The reaction Si-H* + SiHCl3 → Si-Cl* + SiH2Cl2 on hydrogen-terminated silicon (110) surface with one H atom on each topmost Si (in-plane cell area 1.25 nm², pressure of the gas 10 Pa) was studied in transition-state theory on r2SCAN+rVV10 (remark: this method missed its lab check on sticking probabilities), where its activation energy of the reaction from the adsorbed state, from the local Arrhenius slope at 250 °C equals 1.90 eV, its log10 of the first-order pre-exponential factor for reaction of the adsorbed species in s⁻¹ at 250 °C equals 11.9, its log10 of the forward rate constant from the adsorbed state (s⁻¹) at 250 °C equals -6.4, its lg(k_rev/s⁻¹), T = 250 °C equals -6.5 and its log10 of the reaction probability at 250 °C equals -20.6.

Bi-doped Cu(111)/bcc Ta(110) coincidence interface (1 solute per 0.78 nm², 14:10 surface unit cell match, twist angle 10.2°, Ta strain 3.1% and -2.7%) was studied in DFT (r2SCAN) (remark: not checked against measurements; an idealized interface, with no sites tried inside the Ta), where its minimum segregation energy over all sites, relative to a substitutional site in bulk Cu (negative if bound) equals -0.64 eV.

An O atom (bonded to 2 Si at 1.61 to 1.69 Å with an angle of 134°; 3.5 Å from the defect's centre; 0.9 Å into the amorphous SiO2 from the Si/SiO2 interface at the channel's lower face) at a Si dangling bond (backed by three Si) (charge -1; 0.4 Å into the Si from the Si/SiO2 interface at the channel's lower face) in a stack of HfO2/SiO2/Si(001) stack with La doping in the dielectric was studied in r2SCAN ΔSCF on HSE06 geometries (remark: atoms' shifts narrowly missed their lab check; one small model of the interface), where its O 1s XPS chemical shift from the mean line inside the amorphous SiO2 on the top face of the channel in the defect-free stack equals -1.35 eV.

Within PW6B95-D3(BJ)//ωB97X-D3(BJ), the gas-phase silylation TaCl5 + SiH2Cl2 → Ta(SiHCl2)Cl4 + HCl (remark: not checked against measurements) is found to have a molar reaction enthalpy ΔrH at T = 298 K of 107.7 kJ/mol.